hydroxylborite (Mg3BO6H3); r2SCAN; per-atom electron population of the occupied H(1s) states 0.3; occupied H 1s band center relative to the valence band maximum -5.37 eV; per-atom electron population of the occupied B(2p) states 1.0; occupied B 2p band center relative to the valence band maximum -3.94 eV; per-atom electron population of the occupied O(2p) states 5.2; occupied O 2p band center relative to the valence band maximum -2.47 eV
lead cadmium fluoride Pb4CdF10 (R-3m); r2SCAN; energy above the ground-state hull 13 meV atom⁻¹; atomisation energy per atom 3.94 eV/atom; theoretical density 7.62 g/cm^3; E_form (SOC) -2.427 eV/atom
VIr2Zn2 (Cmmm); r2SCAN; mean atomic spin moment of vanadium including its induced spin density 0.62 μ_B
V-Fe-Au compound VFeAu (I4mm); r2SCAN; C11 191 GPa; C12 123 GPa; C13 118 GPa; C33 226 GPa; C44 91.3 GPa; C66 117 GPa
lithium copper tin sulfide LiCuSnS3 (P21/m); r2SCAN; hole effective mass along [010] 0.52 m0; effective hole mass along the crystallographic c axis 18 m0
C12H8Br2CoN4 (Pnnm); r²SCAN+rVV10; V/N 12.5 A^3/atom
barium strontium arsenide BaSr2As (R3m); r²SCAN+rVV10; normalized volume derivative of the magnetic moment, (V/M)(dM/dV) -0.08; inverse volume compressibility 14.6 GPa
YIr2PdB (P4/mmm); r2SCAN; theoretical band gap with SOC 0.00 eV
C15H12AuNO2 (P-1); r2SCAN; r2SCAN band gap without spin-orbit coupling 2.59 eV
cesium thallium bromide Cs5TlBr6 (C2/m); r²SCAN+rVV10; m_h* along [10−1] 3.1 m0; m_h* along [101] 14 m0
Cs2N2O5 (Ima2); r2SCAN; per-atom electron population of the occupied Cs(5p) states 6.0; occupied Cs 5p band center relative to the valence band maximum -7.26 eV; per-atom electron population of the occupied N(2p) states 2.2; occupied N 2p band center relative to the valence band maximum -7.32 eV; per-atom electron population of the occupied O(2p) states 4.5; occupied O 2p band center relative to the valence band maximum -3.92 eV
VFeLi4Te2O12 (P1); r²SCAN+U; per-atom electron population of the occupied Fe(3d) states 5.6; occupied Fe 3d band center relative to the valence band maximum -5.50 eV; per-atom electron population of the occupied V(3d) states 2.8; occupied V 3d band center relative to the valence band maximum -3.99 eV; per-atom electron population of the occupied Te(5s) states 0.7; occupied Te 5s band center relative to the valence band maximum -9.66 eV
Y2Te3 (Fddd); HSE06; theoretical direct gap E_g^dir 1.17 eV; theoretical band gap with SOC 0.85 eV; theoretical SOC-corrected minimum direct gap 0.85 eV
C8H10ClN3O (P-1); r²SCAN+rVV10; electron density-of-states effective mass 6.2 m0; N_c at 300 K 3.9e+20 cm^-3; energy separation to the next conduction band 0.20 eV; hole effective mass m_h* 14 m0; m_dh* 12 m0; effective density of states for holes at T = 300 K 1.1e+21 cm^-3
TiNi2Pd (P4/mmm); r2SCAN; interband imaginary permittivity ε″ at 3 eV 26; interband imaginary permittivity ε″ at 5 eV 7.8
silver tin chloride Ag2SnCl4 (I41/amd); r²SCAN+rVV10; m_h* (ab plane) 1.8 m0; effective hole mass along the crystallographic c axis 3.6 m0